Simulation summary

LaY2In in Pmm2 / LDA / cell volume per atom 27.9 A^3/atom
TaVTi4Ga2 in I4/mmm, +1% (001) biaxial strain / SevenNet-l3i5 (machine-learned potential) (remark: doubtful: it relaxed to a cell whose proportions differ from the given one's by over 8%) / cell volume per atom 16.2 A^3/atom
Li4NI in P4/nmm / PBEsol+D3(BJ) / cell volume per atom 18.5 A^3/atom
Pt3Se8 in R-3 / PBEsol / cell volume per atom 19.4 A^3/atom
CaHf2Pt3 in P4/mmm / AM05 / cell volume per atom 19.3 A^3/atom
Pt7Ni in Fm-3m, +2% (001) biaxial strain / r2SCAN / cell volume per atom 15.0 A^3/atom
Cu2IrZn in P4/mmm / BEEF-vdW / cell volume per atom 13.3 A^3/atom
Zr3Ti3MgSe2 in P-62m / SevenNet-0 (machine-learned potential) / cell volume per atom 18.6 A^3/atom